DFT results

Crystal, Symmetry, System, Theory, Remark, Result
a-Si3N4 with an areal density of 4.3 per nm² for NH2 and 4.3 per nm² for NH, -, "reaction [C5H7O2]* + Mo(C6H6)2 → [C5H7O2]Mo(C6H6)* + C6H6 at a full inhibitor layer of acetylacetone (enol) (bound by Hacac + NH2* → C5H7O2* + NH3; 3.4 per nm²), less one molecule per cell,, supercell area of 1.16 nm²", rev-vdW-DF2//r2SCAN+rVV10, not checked against measurements; a structure isn't fully relaxed; its edge-sharing tetrahedra may be unusually reactive; one patch of a glass that a learned potential made; the slab has a lower form, reaction energy (from the separated reactants to the separated products) 0.35 eV
4H-SiC, P63mc, "Sn_C defect, 4H polytype, C(h) site, q = 0", r2SCAN + T-matrix, not checked against measurements, resonant phonon-scattering frequency 4.0 THz
"Ge(100)-(2×1), with one H on each dimer atom", -, "SnCl4 adsorbed, 1.28 nm² cell, gas at 10 Pa", transition-state theory on rev-vdW-DF2//r2SCAN+rVV10, not checked against measurements, "log10 of the equilibrium fractional coverage by the intact molecule, ignoring reactions (250 °C) -9.3"
wurtzite GaN doped with 16.7% In on the cation sites, -, "(0001) film, equibiaxial strain 0%, one SQS realization, cell contents Ga40In8N48", PBEsol, not checked against measurements, static permittivity perpendicular to c (at fixed strain) 10.78; static permittivity along c (at fixed strain) 11.96
"Ru (0001), bare", -, "reaction SiH2(NEt2)2 → SiH2(NEt2)2* (between the inhibitors; SiH2(NEt2)2 = bis(diethylamino)silane) at a full inhibitor layer of (dimethylamino)trimethylsilane (bound by SiMe3(NMe2) → SiC5H14N* + ½ H2; 1.9 per nm²), supercell area of 1.57 nm²", rev-vdW-DF2//r2SCAN+rVV10, "not checked against measurements; other bonds change too; the inhibitors move aside, over an unknown barrier", reaction energy (from the separated reactants to the adsorbed products) -1.32 eV
amorphous In-Ga-Zn oxide (In:Ga:Zn = 5:1:3), -, "In atom (bonded to 7 O; to 6 O without the defect; 3.54 Å from the defect) at an O vacancy (charge +2; the missing O was bonded to 2 In and 1 Zn; nearest metals Zn at 2.0 Å, In at 2.4 Å, In at 2.5 Å, In at 3.4 Å and In at 3.5 Å)", HSE06 on r2SCAN geometries, "such values missed their lab check, which had only other elements; a learned potential made the glass", quadrupole coupling C_Q of ¹¹⁵In 152 MHz
the aqueous reaction SiHF3 + H2O → SiF3(OH) + H2, -, "undissociated molecules at 1 mol/L in pure water, no explicit solvent", ωB97M-V/C-PCM//B3LYP-D4, checked against only a few measurements, Gibbs energy of reaction at 25 °C -92.8 kJ/mol
clean (100) surface of MgO, -, "surface O atom (bonded to 4 Mg, and to W of the adsorbate; 0.5 Å above the adsorbate-free surface's top heavy atom) beside intact adsorbed WF6, θ = 0.71 nm⁻²", r2SCAN ΔSCF on r2SCAN+rVV10 geometries, "its lab check passed, but had no case like this; a bond of the surface opens", initial-state part of the O 1s shift (relative to the substrate's own line) 2.10 eV
a-InGaZnO4 (6.9 OH/nm²), -, "surface Ga atom (bonded to 3 O, and to O of the adsorbate; 1.3 Å below the adsorbate-free surface's top heavy atom) beside intact adsorbed CO2, θ = 0.86 nm⁻²", PBEsol ΔSCF on r2SCAN+rVV10 geometries, "its lab check passed, but had no case like this; one small patch, and a learned potential made the glass; the surface is metastable, as it has a lower form; at best metastable, as a reacted form is lower; a bond of the surface opens", core-level Ga 2p3/2 binding-energy shift (relative to the substrate's own line) 0.72 eV
amorphous silicon oxycarbide with 9% C and no H (modelled as Si42C10O64), -, "reaction Si-O + HCl → Si-Cl + H-O of one molecule with one Si-O bond, at one 1.68 Å bond picked for a low product, with the attacked Si bonded to 3 O and 1 C, and the leaving O to 2 Si at an angle of 125° to the bond, in the product", r2SCAN+rVV10, the glass is a bond-switching model, distance from the attacked Si to the leaving O 3.62 Å; distance from the attacked Si to the molecule's Cl 2.06 Å; distance from the molecule's Cl to the transferred H 2.12 Å; distance from the leaving O to the transferred H 0.97 Å
BH3 adsorbed on Ir(111) precovered with 13.6 F per nm², -, 1.03 nm² cell, r2SCAN+rVV10//rev-vdW-DF2, the same calculation in rev-vdW-DF2 missed its lab check on clean surfaces; it binds differently on the clean surface, change in adsorption energy from the clean surface (positive if weaker) 3.00 eV
α-quartz SiO2(0001) with a geminal silanol surface concentration of 9.7 × 10¹⁴ cm⁻², -, "N atom (in C11H25HfN3; bonded to H, 2 C and Hf; donating an H bond to O; N-C 1.47 to 1.48 Å, N-Hf 2.39 Å) of reacted HfCp(NMe2)3 (turned into C11H25HfN3 (with H2 from the slab, on O)), θ = 0.70 nm⁻²", r2SCAN on r2SCAN+rVV10 geometries, other products may be lower, "Bader charge of N (ground state) -1.21 e; Bader charge of N (with the core hole, counting its charge) -1.20 e; adsorbate's gain of Bader electrons with the core hole (which overstates the charge transfer) 0.09"
diamond cubic Si, -, "B_Si–Zn_Si pair, charge 0, spin 1/2, about Cs symmetry, nucleus: Si with 4 Si at 2.35 to 2.37 Å, 2.35 Å from the atom with the most spin, mean of 2 alike", r2SCAN on HSE06 geometries, the ground state is unsure; probably depends on the cell's size; the isotropic part lacks core polarization, isotropic ²⁹Si hyperfine coupling a -8.00 MHz; axial ²⁹Si hyperfine coupling b (A∥ = a + 2b) -4.34 MHz
bare (110)-oriented molybdenum surface, -, "surface Mo atom (bonded to 2 H and 10 Mo, and to Si of the adsorbate; 0.1 Å above the adsorbate-free surface's top heavy atom) beside reacted trisilylamine (split into H7NSi3 (on Mo) and 2 × H (on Mo)), θ = 0.89 nm⁻²", PBEsol ΔSCF on r2SCAN+rVV10 geometries, "its lab check passed, but had no case like this; other products may be lower", "core-level Mo 3d5/2 binding energy (from the Fermi level, calibrated to one measured line) 227.75 eV; core-level Mo 3d5/2 binding-energy shift (relative to the substrate's own line) -0.15 eV"
Ge_2O≡Ge dangling bond near the Ge(001)/Al2O3 interface, -, "0.3 Å into the Ge from interface 2, the lower (001) face of Ge against Al2O3, total charge 0, reaction: Ge• + HF → Ge-F + H", RPBE, "one path at one site in one model; the released atom ends up bonded, not free; the start was held apart, and is no minimum; a doubtful saddle; no saddle lies above both ends; not checked against measurements", forward barrier 0.00 eV
the gas-phase protolysis MoF6 + H2O2 → Mo(OOH)F5 + HF, -, -, PW6B95-D3(BJ)//ωB97X-D3(BJ), the same calculation in ωB97M-V missed its lab check on transition metals' reaction enthalpies, reaction enthalpy at 298 K -6.1 kJ/mol